Simulation summary

Task: estimate the r2SCAN with HSE06 band edges result for C vacancy in 27R-SiC [R3m] (site 3a at 0 0 0.25).
Answer: emission linewidth at room temperature for hole capture by the +1 charge state 0.52 eV

Q: What does r2SCAN+rVV10 with HSE06 band edges give for the Csᵢ defect in CsNiCl3-type CsCdBr₃ (remark: further charges may be stable)?
A: The emission linewidth at room temperature for hole capture by the 0 charge state is 0.59 eV.